compound; symmetry; case; functional; remark; κ_L at 200 K [W m-1 K-1]; κ_L at 400 K [W m-1 K-1]; κ_L at 600 K [W m-1 K-1]
GaInZnO4; R3m; beryllium-for-gallium substitution, ordered model, charge -1, no free-carrier scattering, 1e20 defects/cm³, averaged over directions; PBEsol (partly with r2SCAN force constants) + T-matrix and Boltzmann transport; "the same calculation in r2SCAN missed its lab check on dopants that give free carriers; the defect's scattering is probably a little low; the real, disordered material conducts heat much less well"; 32.0; 14.3; 9.24
wurtzite AlN; P63mc; interstitial Mn, charge +1, no free-carrier scattering, 1e20 defects/cm³, averaged over directions; HSE06 (partly with r2SCAN force constants) + T-matrix and Boltzmann transport; "the same calculation in r2SCAN missed its lab check on dopants that give free carriers; the defect's scattering is probably a little low"; 271; 138; 94.8